Calculated properties

We ran r2SCAN on Be4GeSiSe4 [R3m] and found that its formation energy is -0.66 eV per atom.
We ran r2SCAN+rVV10 on HgSn6 intermetallic [Cmcm] and found that its formation energy is 0.05 eV per atom.